Computed values

PET-OMat-S (machine-learned potential) predicts that IrNi3Ag4 in R3m (remark: without LO-TO splitting) has a highest-frequency Γ mode without LO–TO splitting of 257 1/cm.